RuO4 adsorbed on a full inhibitor layer of butanethiol (bound by BuSH → C4H9S* + ½ H2; 5.6 per nm²), less one molecule per cell, on bare TiN(100) (1.78 nm² cell, gas at 10 Pa) was studied in transition-state theory on optB88-vdW//r²SCAN+rVV10 (remark: not checked against measurements; its electronic state is in doubt; the adsorbed precursor is ionized, so this holds only at about one per cell; the reference layer relaxed to a lower form; with estimated vibrations), where its log10 of the equilibrium fractional coverage by the intact molecule at 250 °C, ignoring reactions equals -3.8.
H2 adsorbed on amorphous HfO$_2$ with 6.7 OH per square nanometre, following O-H* + MoO$_2$Cl$_2$ → O-MoO$_2$Cl* + HCl (1.19 nm² periodic slab, gas held at 10 Pa) was studied in transition-state theory on ωB97M-V//r²SCAN+rVV10 (remark: not checked against measurements; one patch of a glass that a learned potential made), where its log10 of the equilibrium fractional coverage by the intact molecule at 250 °C, ignoring reactions equals -7.3.
Within transition-state theory on r²SCAN+rVV10, MoCl5 adsorbed on a full inhibitor layer of bis(dimethylamino)dimethylsilane (bound by SiMe2(NMe2)2 + H* → SiC4H12N* + C2H7N; 2.3 per nm²) on hydroxylated monoclinic ZrO2(-111), with 4.5 bridging OH per nm² (1.33 nm² cell, gas at 10 Pa) (remark: not checked against measurements; the reference layer relaxed to a lower form; with estimated vibrations) is found to have a log10 of the equilibrium fractional coverage by the intact molecule at 400 °C, ignoring reactions of -10.3.
Within transition-state theory on rev-vdW-DF2//r²SCAN+rVV10, RuO4 adsorbed on a full inhibitor layer of 1-hexyne (bound by BuCCH → C6H9* + ½ H2; 6.1 per nm²) on clean (111) facet of Cu (1.48 nm² periodic slab, gas held at 10 Pa) (remark: not checked against measurements; each molecule is taken to wait as the bound ion; it binds more strongly between the inhibitors; the adsorbed precursor is ionized, so this holds only at about one per cell; with estimated vibrations) is found to have a log10 of the equilibrium fractional coverage by the intact molecule at 250 °C, ignoring reactions of -3.2.
MoCl5 adsorbed on a full inhibitor layer of trimethylamine (bound by NMe3 → C3H8N* + ½ H2; 3.3 per nm²), less one molecule per cell, on clean (110) facet of Mo (1.54 nm² periodic slab, gas held at 10 Pa) was studied in transition-state theory on optB88-vdW//r²SCAN+rVV10 (remark: not checked against measurements; with estimated vibrations), where its log10 of the equilibrium fractional coverage by the intact molecule at 400 °C, ignoring reactions equals 0.0.
MoO2Cl2 adsorbed on a full inhibitor layer of pivalic acid (bound by tBuCOOH + OH* → C5H9O2* + H2O; 3.6 per nm²), less one molecule per cell, on non-crystalline Al$_2$O$_3$ with 7.2 surface OH groups per square nanometer (1.11 nm² periodic slab, gas held at 10 Pa) was studied in transition-state theory on HSE06-D3(BJ)//r²SCAN+rVV10 (remark: not checked against measurements; one patch of a glass that a learned potential made; the slab has a lower form; with estimated vibrations), where its log10 of the equilibrium fractional coverage by the intact molecule at 400 °C, ignoring reactions equals -5.0.
Within transition-state theory on ωB97M-V//r²SCAN+rVV10, tricarbonyl(trimethylenemethane)ruthenium adsorbed on α-cristobalite SiO2(101) with 4.9 Cl per nm² (1.63 nm² cell, gas at 10 Pa) (remark: not checked against measurements) is found to have a log10 of the equilibrium fractional coverage by the intact molecule at 250 °C, ignoring reactions of -9.0.
Within transition-state theory on ωB97M-V//r²SCAN+rVV10, MoO2Cl2 adsorbed on a full inhibitor layer of (dimethylamino)trimethylsilane (bound by SiMe3(NMe2) + H* → SiC3H9* + C2H7N; 3.4 per nm²) on non-crystalline TiO$_2$ with 4.1 surface OH groups per square nanometer (1.46 nm² periodic slab, gas held at 10 Pa) (remark: not checked against measurements; one patch of a glass that a learned potential made; with estimated vibrations) is found to have a log10 of the equilibrium fractional coverage by the intact molecule at 400 °C, ignoring reactions of -9.7.
Bis(cyclopentadienyl)ruthenium adsorbed on hydrogen-terminated 4H-SiC(0001) surface with one H bonded to each topmost Si (0.98 nm² periodic slab, gas held at 10 Pa) was studied in transition-state theory on HSE06-D3(BJ)//r²SCAN+rVV10 (remark: not checked against measurements; on the hexagonally stacked one of this polytype's two terraces), where its log10 of the equilibrium fractional coverage by the intact molecule at 250 °C, ignoring reactions equals -7.7.
Within transition-state theory on optB88-vdW//r²SCAN+rVV10, MoO2Cl2 adsorbed on a full inhibitor layer of butyltrihydroxysilane (bound by Si(nBu)(OH)3 + NH2* → SiC4H11O3* + NH3; 3.4 per nm²), less one molecule per cell, on amorphous Si$_3$N$_4$ with 4.3×10¹⁴ cm⁻² NH$_2$ and 4.3×10¹⁴ cm⁻² NH (1.16 nm² periodic slab, gas held at 10 Pa) (remark: not checked against measurements; one patch of a glass that a learned potential made; the reference layer relaxed to a lower form; the slab has a lower form; with estimated vibrations) is found to have a log10 of the equilibrium fractional coverage by the intact molecule at 400 °C, ignoring reactions of -4.1.
Within transition-state theory on rev-vdW-DF2//r²SCAN+rVV10, HfCl4 adsorbed on a full inhibitor layer of trimethoxy(propyl)silane (bound by Si(nPr)(OMe)3 → SiC6H15O3* + ½ H2; 1.8 per nm²), less one molecule per cell, on clean (111) facet of Pt (1.67 nm² periodic slab, gas held at 10 Pa) (remark: not checked against measurements; with estimated vibrations) is found to have a log10 of the equilibrium fractional coverage by the intact molecule at 250 °C, ignoring reactions of 0.0.
Tetrakis(dimethylamido)titanium adsorbed on Cu$_2$O(100) with 5.6 bridging OH per 100 Å² (model for the native oxide on copper) (1.43 nm² periodic slab, gas held at 10 Pa) was studied in transition-state theory on r²SCAN+rVV10 (remark: not checked against measurements), where its log10 of the equilibrium fractional coverage by the intact molecule at 250 °C, ignoring reactions equals -4.4.